DFT results

CsH2I (Pmmn, #59) by SCAN+rVV10 => formation energy per atom -0.95 eV/atom
Nb2V2CN3 (Pm) by DFT-PBEsol => near-Fermi-level density of states (DOS, window half-width ≈ 0.2 eV) 0.549 states/eV per atom, Hill-averaged shear modulus GH 145.8 GPa, isotropic Young's modulus in the Voigt–Reuss–Hill (VRH) scheme 371.3 GPa, Poisson's ratio (Hill) 0.273, longitudinal wave speed cL in a polycrystal 7.982 km/s, polycrystalline transverse sound velocity 4.460 km/s